Computed values

Q: What does r2SCAN+rVV10 give for the band of the wag of CH2 bonded to C and N (mixed with the umbrella of CH3 bonded to C; 4 modes per cell) at the reacting site after the step O-H* + Hf(NEt2)4 → O-Hf(NEt2)3* + HNEt2 on SiO₂(101) (α-cristobalite, 4.9 single silanols/nm²) (1.6 nm² surface cell) (remark: such values missed their lab check in r2SCAN+rVV10; the product may have lower forms)?
A: The intensity-weighted mean harmonic frequency is 1388 cm⁻¹ and the harmonic vibrational frequency upon H-to-D isotopic substitution is 1181 cm⁻¹.